DFT (r2SCAN) gives Sc substituting for Hf in HfTi5C3 (C2/m) (1 in 4) a density of states within about 0.4 eV of the Fermi level of 0.626 states/eV per atom.